inward diffusion of O at the Si-terminated C54-TiSi2(111) surface, axes a < b < c, 1.5 O atoms/nm², from its most stable site on the surface to that up to 2.15 Å deep by r2SCAN+rVV10 + harmonic transition-state theory on rescaled rev-vdW-DF2 geometries and vibrations (remark: not checked against measurements; the clean surface is partly reconstructed) -> log10 of the rate constant in s⁻¹ (200 °C) -8.3, log10 of the rate constant in s⁻¹ (300 °C) -4.6, log10 of the rate constant in s⁻¹ (400 °C) -2.0
inward diffusion of B at the Ru/Si-terminated CsCl-type RuSi(110) surface, 1.4 B atoms/nm², from the lowest-energy site within 2.15 Å below the surface to the lowest-energy site at a depth of 2.15–4.3 Å by RPBE + harmonic transition-state theory on rescaled rev-vdW-DF2 geometries and vibrations (remark: not checked against measurements; a host atom moved far off its site) -> log10 of the rate constant in s⁻¹ (200 °C) -17.0, log10 of the rate constant in s⁻¹ (300 °C) -11.9, log10 of the rate constant in s⁻¹ (400 °C) -8.2
OSG (SiCOH) with one methyl group per three Si atoms (modeled as Si$_{30}$C$_{10}$O$_{55}$H$_{30}$), reaction Si-O + HCl → Si-Cl + H-O of one molecule with one Si-O bond, one scissile bond of 1.62 Å selected for a low-lying transition state, with 4 O around the target Si and 2 Si around the leaving O, whose other bond is at 122° to it by transition-state theory on r2SCAN+rVV10 (remark: not checked against measurements; the glass is a bond-switching model; may be several orders of magnitude too high; no tunnelling or back reaction) -> log10 of the rate constant in s⁻¹ (once the molecule is beside the bond, 25 °C) -7.7, log10 of the rate per bond in s⁻¹ (in equilibrium with the gas at 1 bar, 25 °C) -8.2
amorphous SiBCN network in which 8% of the atoms are hydrogen (simulation cell Si$_{28}$B$_{24}$N$_{54}$C$_8$H$_{10}$), reaction B-N + H2 → B-H + H-N of one molecule with one B-N bond, one bond picked for low E$_{TS}$, r = 1.46 Å, attacked B coordination: 1 N + 2 C, leaving N coordination: 1 B + 2 Si at 98°/130° to the bond by transition-state theory on r2SCAN+rVV10 (remark: not checked against measurements; the glass is a bond-switching model; this glass's gap and easiest reactions may be those of defects; may be several orders of magnitude too high; the attacked bond doesn't fully break; no tunnelling or back reaction) -> log10 of the rate constant in s⁻¹ (once the molecule is beside the bond, 25 °C) -10.6, log10 of the rate per bond in s⁻¹ (in equilibrium with the gas at 1 bar, 25 °C) -12.0
outward F diffusion step at the CoAl(110) surface terminated by Al and Co, initial state: most stable subsurface site down to 2.15 Å, final state: most stable surface site, 1.5 F atoms nm⁻² by BEEF-vdW + harmonic transition-state theory on rescaled rev-vdW-DF2 geometries and vibrations (remark: not checked against measurements) -> log10 of the rate constant in s⁻¹ (200 °C) 13.0, log10 of the rate constant in s⁻¹ (300 °C) 13.0, log10 of the rate constant in s⁻¹ (400 °C) 13.0
inward hopping of O at the Cu (110) facet, 1.8 O atoms/nm², from the lowest-energy site within 2.15 Å below the surface to the lowest-energy site at a depth of 2.15–4.3 Å by RPBE + harmonic transition-state theory on rescaled rev-vdW-DF2 geometries and vibrations -> log10 of the rate constant in s⁻¹ (200 °C) 6.2, log10 of the rate constant in s⁻¹ (300 °C) 7.4, log10 of the rate constant in s⁻¹ (400 °C) 8.2
gas-phase reaction BH2OCH(CH2N(CH3)2)(CH3) → CH3N(CH3)CH2CHCH2 + BH2OH by transition-state theory on PBE0-D3(BJ) with Lindemann falloff (remark: the same calculation in ωB97M-V missed its lab check on main-group rates) -> log10 of the rate constant in s⁻¹ (300 °C, in 100 Pa of N2) -9.9
outward transport of boron atoms at the TaSi$_2$ (10$\bar{1}$2) facet terminated by silicon, initial state: most stable subsurface site down to 2.15 Å, final state: most stable surface site, 1.0 B atoms nm⁻² by BEEF-vdW + harmonic transition-state theory on rescaled rev-vdW-DF2 geometries and vibrations (remark: not checked against measurements) -> log10 of the rate constant in s⁻¹ (200 °C) 2.5, log10 of the rate constant in s⁻¹ (300 °C) 4.4, log10 of the rate constant in s⁻¹ (400 °C) 5.7